Simulation summary

At the TASK level, Cu₃Ta₄ (P6/mmm, #191) shows a calculated E_gap of 0.00 eV. According to WC, Ru₂VSi (Fm3̄m, #225) (remark: not the ground state) has a calculated E_gap of 0.00 eV. At the HSEsol level, InAl3N3As (P3m1) shows a calculated E_gap of 0.00 eV. At the LAK level, LaZnGa2 (R-3m) (on the lattice of LaAuGa2) shows a calculated E_gap of 0.00 eV. According to GGA-PBEsol, Li₉NSe₃ (Pm3̄m, #221) has a calculated E_gap of 2.16 eV. According to M06-HF, Al₂Na₂PoTe₃ (Fmm2, #42) has a calculated E_gap of 6.58 eV. At the HSE06+D3(BJ) level, V₂WS₅Te (Cm, #8) (at the lattice parameters of WMo₂S₅Te) shows a calculated E_gap of 0.00 eV. At the HSE level, Ti₂HfSiO₈ (Imm2, #44) shows a calculated E_gap of 3.42 eV.